Task: estimate the DFT (r2SCAN) result for the (30-1) surface of NaTi2Nb2N5 (space group C2/m).
Answer: surface energy per unit area 1.11 J/m²

Q: What does DFT (r2SCAN) give for Li5Mo7Si4N18 (space group P3m1) (remark: the magnetic order is undecided)?
A: The magnetic moment per atom is 0.03 Bohr magnetons per atom.